Relaxed structures from a DFT study of Fe on Si's site at the C core of the Lomer edge dislocation in SiC (F-43m)

They can include metastable forms and reference structures, such as a clean host or a free molecule. Learned potentials proposed many of the starting structures, and made any amorphous part.

The defect in the dipole's cell (C280FeSi279, charge +1, net moment 3 μB), relaxed in r2SCAN:
560
Lattice="15.3561 -15.482 -1.5404 15.3562 15.482 1.5401 0 0 12.3218" pbc="T T T"
Si 15.296 -13.819 0.001
C 16.952 -12.724 0.001
C 13.894 -12.64 0.001
Si 15.748 -9.392 0.001
Si 18.825 -9.444 0.001
Si 12.745 -9.304 0.001
Si 9.735 -9.188 0.001
C 20.43 -8.356 0.001
C 14.281 -8.255 0.001
C 17.313 -8.304 0.001
C 8.192 -8.187 0.001
C 11.275 -8.197 0.001
Si 6.649 -5.155 0.001
Si 9.726 -5.154 0.001
Si 12.735 -5.065 0.001
Si 15.731 -4.986 0.001
Si 18.816 -4.953 0
Si 21.961 -4.889 0
Si 25.12 -4.889 0
C 8.187 -4.172 0.001
C 5.177 -4.055 0.001
C 11.197 -4.053 0.001
C 14.165 -3.902 0.001
C 17.215 -3.86 0.001
C 20.336 -3.797 0
C 26.747 -3.798 -0.001
C 23.539 -3.701 -0.001
Si 7.035 -1.035 0.001
Si 9.336 -1.034 0.001
Si 4.171 -0.675 0.001
Si 12.199 -0.674 0.001
Si 1.115 -0.581 0.001
Si 15.251 -0.581 0.001
Si 18.351 -0.519 0.001
Si 28.717 -0.514 0.004
Si 21.519 -0.391 -0.004
Si 25.523 -0.395 0.006
C 15.049 -14.904 1.54
Si 14.072 -11.552 1.547
Si 17.119 -11.631 1.541
C 18.755 -10.562 1.541
C 15.662 -10.486 1.541
Si 8.189 -7.173 1.542
Si 11.275 -7.176 1.543
Si 14.289 -7.188 1.542
Si 17.324 -7.192 1.541
Si 20.432 -7.209 1.541
Si 23.543 -7.215 1.541
C 6.641 -6.172 1.541
C 9.735 -6.17 1.542
C 12.78 -6.111 1.542
C 15.789 -6.078 1.541
C 18.865 -6.077 1.541
C 21.986 -6.041 1.541
Si 8.186 -3.169 1.541
Si 5.248 -3.012 1.541
Si 11.123 -3.01 1.541
Si 14.04 -2.818 1.541
Si 17.093 -2.76 1.541
Si 20.245 -2.679 1.541
Si 26.832 -2.683 1.541
Si 23.531 -2.556 1.541
C 6.769 -2.044 1.541
C 9.602 -2.044 1.541
C 3.924 -1.756 1.541
C 12.446 -1.755 1.541
C 15.466 -1.668 1.541
C 18.558 -1.614 1.541
C 28.517 -1.612 1.541
C 21.762 -1.491 1.541
C 25.306 -1.503 1.54
Si 6.228 1.436 1.541
Si 10.145 1.436 1.541
Si 3.036 1.598 1.541
Si 13.336 1.598 1.541
Si 16.434 1.661 1.541
Si 19.469 1.75 1.541
Si 27.621 1.773 1.541
Si 22.317 2.044 1.541
Fe 24.952 1.974 1.539
C 8.185 2.409 1.541
C 4.77 2.655 1.541
C 11.602 2.655 1.541
C 14.777 2.755 1.541
C 17.845 2.824 1.541
C 20.766 3.033 1.541
C 26.412 3.157 1.542
C 23.644 3.296 1.541
Si 6.62 5.941 1.541
Si 9.755 5.941 1.541
Si 12.908 6.036 1.541
Si 15.991 6.082 1.541
Si 19.003 6.16 1.541
Si 22.016 6.277 1.541
C 8.187 7.106 1.541
C 11.302 7.125 1.541
C 14.424 7.174 1.541
C 17.463 7.214 1.541
C 20.472 7.27 1.541
Si 18.997 10.412 1.541
Si 12.913 10.527 1.54
Si 16 10.492 1.541
C 14.514 11.621 1.541
C 17.566 11.576 1.541
C 12.691 -10.348 1.552
Si 15.308 -13.819 3.082
C 13.909 -12.65 3.08
C 16.961 -12.725 3.081
Si 15.747 -9.393 3.083
Si 18.825 -9.444 3.081
Si 12.745 -9.301 3.09
Si 9.732 -9.187 3.091
C 20.43 -8.356 3.081
C 14.281 -8.254 3.085
C 17.312 -8.304 3.081
C 8.189 -8.187 3.083
C 11.274 -8.196 3.085
Si 6.648 -5.155 3.082
Si 9.726 -5.153 3.082
Si 12.735 -5.064 3.082
Si 15.731 -4.985 3.082
Si 18.816 -4.953 3.082
Si 21.961 -4.889 3.082
Si 25.12 -4.889 3.082
C 8.186 -4.172 3.081
C 5.176 -4.055 3.081
C 11.197 -4.053 3.081
C 14.165 -3.902 3.081
C 17.215 -3.859 3.082
C 20.336 -3.797 3.082
C 26.747 -3.798 3.082
C 23.539 -3.701 3.082
Si 7.035 -1.035 3.081
Si 9.336 -1.034 3.081
Si 4.171 -0.675 3.081
Si 12.199 -0.674 3.081
Si 1.115 -0.582 3.081
Si 15.251 -0.581 3.081
Si 18.351 -0.519 3.081
Si 28.717 -0.514 3.077
Si 21.52 -0.391 3.086
Si 25.524 -0.395 3.075
C 5.89 0.378 3.081
C 10.481 0.379 3.081
C 2.788 0.516 3.081
C 13.581 0.516 3.081
C 16.67 0.575 3.081
C 19.766 0.665 3.082
C 27.292 0.679 3.076
C 22.724 1.023 3.098
C 24.266 0.994 3.119
Si 8.187 3.575 3.081
Si 4.903 3.76 3.081
Si 11.472 3.76 3.081
Si 14.616 3.848 3.081
Si 17.67 3.914 3.081
Si 20.627 4.093 3.079
Si 26.493 4.143 3.099
Si 23.584 4.291 3.097
C 6.594 4.78 3.081
C 9.781 4.78 3.081
C 12.978 4.919 3.081
C 16.079 4.988 3.081
C 19.072 5.1 3.078
C 22.039 5.254 3.071
C 25.085 5.294 3.088
Si 11.298 8.272 3.081
Si 14.41 8.285 3.081
Si 17.448 8.285 3.081
Si 20.463 8.297 3.08
C 9.742 9.441 3.081
C 12.866 9.403 3.081
C 15.946 9.398 3.081
C 18.957 9.363 3.081
Si 14.632 12.723 3.081
Si 17.687 12.662 3.081
C 16.259 13.813 3.081
C 15.061 -14.905 4.621
Si 14.072 -11.561 4.622
Si 17.12 -11.631 4.621
C 18.755 -10.562 4.621
C 15.661 -10.488 4.621
C 12.677 -10.369 4.622
Si 8.186 -7.173 4.624
Si 11.274 -7.174 4.625
Si 14.289 -7.187 4.624
Si 17.323 -7.192 4.622
Si 20.432 -7.209 4.622
Si 23.542 -7.214 4.622
C 6.64 -6.172 4.622
C 9.734 -6.169 4.623
C 12.779 -6.11 4.623
C 15.789 -6.077 4.623
C 18.865 -6.077 4.622
C 21.986 -6.041 4.622
Si 8.186 -3.168 4.621
Si 5.248 -3.012 4.621
Si 11.123 -3.01 4.621
Si 14.041 -2.817 4.621
Si 17.094 -2.758 4.622
Si 20.248 -2.677 4.624
Si 26.834 -2.676 4.621
Si 23.534 -2.551 4.623
C 6.769 -2.044 4.621
C 9.602 -2.043 4.621
C 3.925 -1.756 4.621
C 12.446 -1.754 4.621
C 15.466 -1.668 4.621
C 18.56 -1.612 4.621
C 28.52 -1.609 4.618
C 21.765 -1.492 4.625
C 25.311 -1.489 4.626
Si 6.23 1.436 4.621
Si 10.143 1.436 4.622
Si 3.042 1.598 4.622
Si 13.331 1.598 4.622
Si 16.42 1.661 4.622
Si 19.438 1.753 4.623
Si 27.644 1.762 4.624
Si 22.25 2.089 4.629
Si 24.836 2.096 4.618
C 8.185 2.409 4.621
C 4.774 2.655 4.621
C 11.599 2.655 4.622
C 14.769 2.756 4.622
C 17.822 2.827 4.622
C 20.703 3.045 4.621
C 26.385 3.056 4.616
C 23.545 3.319 4.622
Si 6.62 5.941 4.621
Si 9.754 5.941 4.621
Si 12.907 6.036 4.621
Si 15.99 6.082 4.621
Si 19.001 6.159 4.619
Si 22.013 6.273 4.62
C 8.187 7.106 4.621
C 11.301 7.125 4.621
C 14.423 7.174 4.621
C 17.462 7.214 4.62
C 20.47 7.269 4.617
Si 18.997 10.412 4.621
Si 12.913 10.527 4.622
Si 16 10.492 4.621
C 14.514 11.621 4.621
C 17.565 11.576 4.621
Si 15.312 -13.819 6.162
C 13.912 -12.651 6.162
C 16.963 -12.725 6.162
Si 15.745 -9.395 6.162
Si 18.825 -9.444 6.162
Si 12.738 -9.312 6.162
Si 9.729 -9.199 6.162
C 20.429 -8.356 6.162
C 14.276 -8.26 6.162
C 17.311 -8.305 6.162
C 8.187 -8.191 6.162
C 11.27 -8.201 6.162
Si 6.647 -5.155 6.162
Si 9.725 -5.152 6.162
Si 12.735 -5.062 6.162
Si 15.732 -4.984 6.162
Si 18.817 -4.952 6.162
Si 21.963 -4.888 6.162
Si 25.121 -4.887 6.162
C 8.185 -4.171 6.162
C 5.176 -4.055 6.162
C 11.196 -4.052 6.162
C 14.166 -3.901 6.162
C 17.216 -3.858 6.162
C 20.337 -3.796 6.163
C 26.747 -3.794 6.162
C 23.542 -3.699 6.162
Si 7.036 -1.035 6.162
Si 9.336 -1.034 6.162
Si 4.174 -0.675 6.162
Si 12.199 -0.674 6.162
Si 1.123 -0.582 6.162
Si 15.251 -0.581 6.162
Si 18.354 -0.518 6.162
Si 28.731 -0.515 6.161
Si 21.545 -0.373 6.162
Si 25.54 -0.372 6.162
C 5.893 0.379 6.162
C 10.48 0.379 6.162
C 2.793 0.516 6.162
C 13.58 0.516 6.162
C 16.669 0.576 6.162
C 19.766 0.67 6.162
C 27.32 0.674 6.16
C 22.734 1.058 6.161
C 24.352 1.057 6.159
Si 8.186 3.575 6.162
Si 4.904 3.76 6.162
Si 11.47 3.76 6.162
Si 14.611 3.849 6.162
Si 17.66 3.916 6.162
Si 20.61 4.101 6.163
Si 26.48 4.108 6.164
Si 23.547 4.292 6.165
C 6.594 4.78 6.162
C 9.779 4.78 6.162
C 12.975 4.919 6.162
C 16.072 4.99 6.162
C 19.058 5.106 6.161
C 22.017 5.267 6.161
C 25.074 5.273 6.162
Si 11.298 8.272 6.162
Si 14.409 8.285 6.162
Si 17.447 8.285 6.161
Si 20.462 8.295 6.16
C 9.742 9.441 6.162
C 12.866 9.403 6.162
C 15.945 9.398 6.161
C 18.956 9.362 6.16
Si 14.633 12.724 6.16
Si 17.688 12.662 6.161
C 16.261 13.813 6.161
C 15.061 -14.905 7.702
Si 14.072 -11.56 7.701
Si 17.12 -11.631 7.702
C 18.755 -10.562 7.702
C 15.661 -10.488 7.702
C 12.677 -10.369 7.701
Si 8.187 -7.173 7.7
Si 11.274 -7.174 7.699
Si 14.289 -7.187 7.699
Si 17.323 -7.193 7.701
Si 20.432 -7.209 7.702
Si 23.543 -7.214 7.702
C 6.64 -6.172 7.702
C 9.734 -6.169 7.701
C 12.779 -6.11 7.7
C 15.789 -6.077 7.701
C 18.865 -6.078 7.702
C 21.987 -6.041 7.702
Si 8.186 -3.169 7.702
Si 5.249 -3.012 7.702
Si 11.124 -3.01 7.702
Si 14.041 -2.817 7.702
Si 17.096 -2.758 7.702
Si 20.252 -2.672 7.702
Si 26.833 -2.671 7.702
Si 23.54 -2.545 7.702
C 6.769 -2.044 7.702
C 9.602 -2.044 7.702
C 3.926 -1.756 7.702
C 12.446 -1.754 7.702
C 15.467 -1.668 7.702
C 18.561 -1.612 7.702
C 28.525 -1.611 7.702
C 21.771 -1.483 7.702
C 25.315 -1.483 7.702
Si 6.231 1.436 7.702
Si 10.143 1.436 7.702
Si 3.044 1.598 7.702
Si 13.33 1.598 7.702
Si 16.419 1.661 7.702
Si 19.439 1.756 7.702
Si 27.65 1.76 7.701
Si 22.255 2.086 7.702
Si 24.836 2.091 7.702
C 8.185 2.408 7.702
C 4.775 2.655 7.702
C 11.598 2.655 7.702
C 14.767 2.756 7.702
C 17.82 2.828 7.702
C 20.704 3.045 7.702
C 26.387 3.051 7.702
C 23.546 3.32 7.702
Si 6.62 5.941 7.702
Si 9.753 5.941 7.702
Si 12.906 6.036 7.702
Si 15.987 6.083 7.702
Si 18.995 6.163 7.702
Si 22.004 6.278 7.702
C 8.187 7.106 7.702
C 11.301 7.125 7.702
C 14.421 7.175 7.702
C 17.458 7.216 7.702
C 20.464 7.273 7.702
Si 18.998 10.41 7.702
Si 12.913 10.529 7.702
Si 16 10.492 7.701
C 14.514 11.622 7.701
C 17.566 11.575 7.702
Si 15.308 -13.819 9.241
C 13.909 -12.65 9.243
C 16.961 -12.725 9.242
Si 15.747 -9.393 9.241
Si 18.825 -9.444 9.242
Si 12.745 -9.301 9.233
Si 9.733 -9.187 9.232
C 20.43 -8.357 9.242
C 14.281 -8.254 9.238
C 17.312 -8.304 9.242
C 8.189 -8.187 9.24
C 11.274 -8.195 9.238
Si 6.648 -5.155 9.242
Si 9.726 -5.153 9.242
Si 12.735 -5.064 9.241
Si 15.731 -4.985 9.241
Si 18.817 -4.952 9.241
Si 21.963 -4.888 9.241
Si 25.121 -4.887 9.242
C 8.186 -4.172 9.242
C 5.177 -4.055 9.242
C 11.197 -4.053 9.242
C 14.165 -3.902 9.242
C 17.216 -3.859 9.242
C 20.337 -3.796 9.24
C 26.747 -3.795 9.241
C 23.542 -3.699 9.241
Si 7.036 -1.035 9.242
Si 9.336 -1.034 9.242
Si 4.174 -0.675 9.242
Si 12.199 -0.674 9.242
Si 1.123 -0.582 9.242
Si 15.251 -0.581 9.242
Si 18.354 -0.518 9.242
Si 28.731 -0.515 9.242
Si 21.545 -0.373 9.242
Si 25.54 -0.372 9.241
C 5.893 0.379 9.242
C 10.48 0.379 9.242
C 2.793 0.516 9.242
C 13.58 0.516 9.242
C 16.669 0.576 9.242
C 19.766 0.67 9.242
C 27.32 0.674 9.243
C 22.734 1.058 9.243
C 24.352 1.057 9.244
Si 8.186 3.575 9.242
Si 4.904 3.76 9.242
Si 11.47 3.76 9.242
Si 14.611 3.849 9.242
Si 17.66 3.916 9.242
Si 20.61 4.101 9.241
Si 26.48 4.108 9.24
Si 23.547 4.291 9.239
C 6.594 4.78 9.242
C 9.779 4.78 9.242
C 12.975 4.919 9.242
C 16.072 4.99 9.242
C 19.058 5.106 9.243
C 22.017 5.267 9.243
C 25.074 5.273 9.242
Si 11.298 8.273 9.242
Si 14.409 8.286 9.242
Si 17.447 8.285 9.243
Si 20.462 8.295 9.244
C 9.743 9.442 9.242
C 12.866 9.404 9.242
C 15.945 9.399 9.243
C 18.956 9.362 9.244
Si 14.635 12.723 9.242
Si 17.69 12.661 9.242
C 16.264 13.812 9.242
C 15.049 -14.904 10.783
Si 14.072 -11.552 10.776
Si 17.119 -11.631 10.782
C 18.755 -10.562 10.782
C 15.662 -10.486 10.782
C 12.691 -10.349 10.772
Si 8.189 -7.173 10.782
Si 11.275 -7.176 10.78
Si 14.29 -7.188 10.781
Si 17.324 -7.192 10.782
Si 20.432 -7.209 10.782
Si 23.543 -7.214 10.782
C 6.642 -6.171 10.783
C 9.736 -6.17 10.782
C 12.78 -6.111 10.782
C 15.789 -6.078 10.782
C 18.866 -6.077 10.782
C 21.987 -6.041 10.782
Si 8.186 -3.169 10.783
Si 5.249 -3.012 10.783
Si 11.124 -3.01 10.783
Si 14.041 -2.817 10.782
Si 17.094 -2.759 10.782
Si 20.248 -2.677 10.78
Si 26.834 -2.676 10.782
Si 23.534 -2.551 10.781
C 6.769 -2.044 10.783
C 9.602 -2.044 10.783
C 3.926 -1.756 10.783
C 12.446 -1.755 10.783
C 15.466 -1.668 10.783
C 18.559 -1.613 10.782
C 28.52 -1.608 10.785
C 21.765 -1.491 10.779
C 25.312 -1.49 10.777
Si 6.23 1.436 10.782
Si 10.143 1.436 10.782
Si 3.042 1.598 10.782
Si 13.331 1.598 10.782
Si 16.42 1.661 10.782
Si 19.438 1.753 10.781
Si 27.644 1.763 10.78
Si 22.25 2.088 10.775
Si 24.835 2.096 10.785
C 8.185 2.408 10.783
C 4.774 2.655 10.783
C 11.599 2.655 10.782
C 14.768 2.756 10.782
C 17.822 2.827 10.782
C 20.703 3.045 10.783
C 26.385 3.056 10.787
C 23.545 3.318 10.782
Si 6.62 5.941 10.782
Si 9.754 5.941 10.782
Si 12.907 6.036 10.783
Si 15.99 6.082 10.783
Si 19.001 6.16 10.784
Si 22.013 6.273 10.784
C 8.187 7.106 10.782
C 11.302 7.125 10.782
C 14.423 7.174 10.783
C 17.462 7.214 10.784
C 20.47 7.269 10.787
Si 18.997 10.412 10.783
Si 12.913 10.529 10.782
Si 16 10.493 10.783
C 14.514 11.623 10.783
C 17.566 11.576 10.783
C 5.89 0.378 12.323
C 10.481 0.379 12.323
C 2.788 0.516 12.323
C 13.581 0.516 12.323
C 16.67 0.575 12.322
C 19.766 0.665 12.322
C 27.292 0.68 12.327
C 22.723 1.023 12.306
C 24.265 0.992 12.284
Si 8.187 3.575 12.323
Si 4.903 3.76 12.323
Si 11.472 3.76 12.323
Si 14.616 3.848 12.323
Si 17.67 3.914 12.323
Si 20.627 4.093 12.324
Si 26.493 4.142 12.306
Si 23.584 4.292 12.307
C 6.594 4.78 12.323
C 9.781 4.78 12.323
C 12.978 4.919 12.323
C 16.079 4.988 12.323
C 19.072 5.1 12.326
C 22.038 5.254 12.333
C 25.085 5.294 12.315
Si 11.298 8.272 12.322
Si 14.41 8.285 12.323
Si 17.448 8.285 12.323
Si 20.464 8.297 12.324
C 9.743 9.441 12.322
C 12.866 9.403 12.322
C 15.946 9.398 12.323
C 18.957 9.363 12.323
Si 14.633 12.724 12.324
Si 17.688 12.662 12.323
C 16.261 13.813 12.323
